Computed values

r²SCAN ΔSCF on r²SCAN+rVV10 geometries predicts that an O atom (in C3H11HfO6Ti; bonded to H and Hf; one of 2 alike) of the adsorbed product of the step Hf-O-H* + Ti(OMe)4 → Hf-O-Ti(OMe)3* + MeOH (earlier: HfCl4 binds at O-H and loses Cl as HCl, then H2O replaces the grafted group's Cl with OH, releasing HCl (three times)) on low-cristobalite SiO₂ (101) facet terminated by single silanols at 4.9/nm² (coverage 0.61 per nm²) (remark: its lab check passed, but had no case like this; the product may have lower forms) has a core-level O 1s binding energy (from the vacuum level of the adsorbate-free surface, calibrated to one measured line) of 537.43 eV, a core-level O 1s binding-energy shift (relative to the substrate's own line) of -0.55 eV, an initial-state part of the O 1s shift (relative to the substrate's own line) of -0.56 eV and a final-state (screening) part of the O 1s shift (relative to the substrate's own line) of 0.01 eV.
r²SCAN ΔSCF on r²SCAN+rVV10 geometries predicts that a surface O atom (bonded to H and 2 Al; donating an H bond to O; 2.5 Å below the adsorbate-free surface's top heavy atom) beside intact adsorbed SiF2 on amorphous Al₂O₃ with a surface OH density of 7.2 nm⁻² (coverage 0.90 per nm²) (remark: its lab check passed, but had no case like this; one small patch, and a learned potential made the glass; the surface is metastable, as it has a lower form; a bond of the surface opens) has a core-level O 1s binding energy (from the vacuum level of the adsorbate-free surface, calibrated to one measured line) of 538.08 eV, a core-level O 1s binding-energy shift (relative to the substrate's own line) of 2.04 eV, an initial-state part of the O 1s shift (relative to the substrate's own line) of 1.46 eV and a final-state (screening) part of the O 1s shift (relative to the substrate's own line) of 0.58 eV.
HSE06 ΔSCF on r²SCAN+rVV10 geometries gives a surface O atom (bonded to H and 2 Hf, and to Hf of the adsorbate; 0.3 Å above the adsorbate-free surface's top heavy atom) beside reacted Hf(NMe2)4 (turned into C8H25HfN4 (with H from the slab, on Hf and O)) on OH-terminated m-HfO₂(001) (7.6 bridging OH nm⁻²) (coverage 0.95 per nm²) (remark: its lab check passed, but had no case like this; other products may be lower) a core-level O 1s binding energy (from the vacuum level of the adsorbate-free surface, calibrated to one measured line) of 536.87 eV and a core-level O 1s binding-energy shift (relative to the substrate's own line) of 1.56 eV.